DFT results

Si, complex formed by a Se substitutional and an Au substitutional, charge +2, spin 1/2, about Cs symmetry by PBEsol on HSE06 geometries → net spin on all the Au atoms 0.14 electrons, net spin on all the Se atoms 0.01 electrons, net spin on all the Si atoms 0.85 electrons